DFT results

According to r2SCAN+rVV10, chalcopyrite MgSnAs₂ has an rms atomic displacement of magnesium per Cartesian direction at 298 K of 0.122 Å, an rms atomic displacement of tin per Cartesian direction at 298 K of 0.105 Å and an rms atomic displacement of arsenic per Cartesian direction at 298 K of 0.107 Å.

According to r2SCAN+rVV10 with HSE06 band edges, a substitutional europium impurity at the mercury site in Hg(NO₃)(OH) [P2₁/c] (equilibrated with the crystal's decomposition phases) has a defect formation energy E^f for a mid-gap Fermi level of 0.50 eV.

According to r2SCAN with HSE06 band edges, a substitutional molybdenum impurity at the vanadium site in V₂O₃(SeO₄)₂ [C2/c] (equilibrated with the crystal's decomposition phases) has a defect formation energy E^f for a mid-gap Fermi level of -0.24 eV.

At the r2SCAN+rVV10 level, Sn(SCN)2 [P-1] shows an rms atomic displacement of tin per Cartesian direction at 0 K of 0.051 Å, an rms atomic displacement of carbon per Cartesian direction at 0 K of 0.070 Å, an rms atomic displacement of nitrogen per Cartesian direction at 0 K of 0.083 Å and an rms atomic displacement of sulfur per Cartesian direction at 0 K of 0.069 Å.

At the r2SCAN with HSE06 band edges level, Nb on Zr's site in La4Zr3O12 [P1] (site 1a at 0.72 0.41 0.88) shows a 0–0 transition energy for hole capture starting from charge state 0 of 4.17 eV, a Franck–Condon shift for hole capture at charge 0 of 1.10 eV, a ⟨ħω⟩ (h⁺ capture, initial q = 0) of 63 meV, a lower bound on the Huang–Rhys factor S for hole capture in charge state 0 of 17.4, a classical hole capture barrier (q = 0) of 2.15 eV and an emission peak energy for radiative hole capture in charge state 0 of 3.07 eV.

According to DFT-r2SCAN, amorphous Co71B16Nb13 (remark: a learned potential made the glass; the density missed its lab check) has a mean coordination by solid-angle shells of 12.120 and a mean bond length by solid-angle shells of 2.483 Å.

According to DFT-r2SCAN, La₃MgIr [P1̄] has a magnitude of e²qQ/h at the Ir site of 537 MHz and a position of the highest-frequency peak in the iridium NQR spectrum of 299 MHz.

At the r2SCAN + spin-orbit coupling level, Sr₃Ag₂Sc₂O₅S₂ [I4/mmm] shows an undoped electrical conductivity over relaxation time at 900 K of 5.8e-05 ×10¹⁸ per Ω m s.

At the r2SCAN+rVV10 with HSE06 band edges level, Fm-3m PbSe(100) on P63/mmc LiO(10-12) (remark: this method missed its lab check) shows a conduction band lineup (PbSe measured from LiO) of -2.05 eV.

According to r2SCAN+rVV10, Rb5AuSb2 [R-3m] has an EFG tensor eigenvalue Vzz for Au of -50.9 ×10²¹ V/m², an Au quadrupolar asymmetry parameter ηQ of 0.00, a magnitude of e²qQ/h at the Au site of 673 MHz and a position of the highest-frequency peak in the gold NQR spectrum of 336 MHz.

At the DFT-r2SCAN level, Sc₄CoSb [C2/c] shows a magnitude of e²qQ/h at the Sb site of 162 MHz and a position of the highest-frequency peak in the antimony NQR spectrum of 48.2 MHz.

At the DFT-r2SCAN level, HfZrAgAu [P4mm] shows a magnitude of e²qQ/h at the Au site of 251 MHz and a position of the highest-frequency peak in the gold NQR spectrum of 126 MHz.

At the r2SCAN+rVV10 level, recoil-free γ-ray resonance absorption by gold-197 in Cs₃KAu₂Sb₂ [Pm] shows a nuclear quadrupole splitting of Au of -5.49 mm/s, an EFG tensor eigenvalue Vzz for Au of -51.6 ×10²¹ V/m² and an Au quadrupolar asymmetry parameter ηQ of 0.13.

According to r2SCAN + spin-orbit coupling, MnFePtGa [Imm2] has a local orbital moment on Mn for spin quantisation along the a axis of 0.021 μB, a local orbital moment on Fe for spin quantisation along the a axis of 0.057 μB, a local orbital moment on Ga for spin quantisation along the a axis of 0.003 μB, an orbital moment μL of Mn for b-axis magnetisation of 0.023 μB and an orbital moment μL of Fe for b-axis magnetisation of 0.063 μB.

According to DFT-r2SCAN, recoil-free γ-ray resonance absorption by iridium-193 in Mg₃IrPd₂Ga₃ [P6̄2m] has a nuclear quadrupole splitting of Ir of 2.65 mm/s, an EFG tensor eigenvalue Vzz for Ir of 17.2 ×10²¹ V/m² and an Ir quadrupolar asymmetry parameter ηQ of 0.00.

According to DFT-r2SCAN, BaAu2(SO4)4 [C2/m] (at 600 K) has a phonon thermal conductivity in the b direction inside one 100 nm grain of 1.9 W/m-K.